The reaction O-[C3H9Si]* + MoO2Cl2 → O-MoO2Cl* + [C3H9Si]Cl at a full inhibitor layer of (dimethylamino)trimethylsilane (bound by SiMe3(NMe2) + H* → SiC3H9* + C2H7N; 2.8 per nm²), less one molecule per cell, on amorphous SiO2 surface with an OH density of 4.1 nm⁻² (1.45 nm² cell, gas at 10 Pa) was studied in transition-state theory on ωB97M-V//r2SCAN+rVV10 (remark: not checked against measurements; one patch of a glass that a learned potential made; the slab has a lower form; with estimated vibrations), where its log10 of the net rate per site in s⁻¹, ignoring competing reactions (250 °C) equals -8.2, its log10 of the net rate per site in s⁻¹, ignoring competing reactions (400 °C) equals -6.4 and its log10 of the net rate per site in s⁻¹, ignoring competing reactions (550 °C) equals -5.3.